{"compound": "a-SiO2 in the dried state (surface concentration of free OH: 1.4/nm²) with Si sites that are strained and exposed", "system": "PH3 adsorbed, cell footprint 1.45 nm², gas pressure set to 10 Pa", "method": "transition-state theory on r²SCAN+rVV10", "remark": "not checked against measurements; one patch of a glass that a learned potential made; the slab has a lower form", "log10 θeq of the intact molecule at 250 °C, neglecting reactions": -6.0}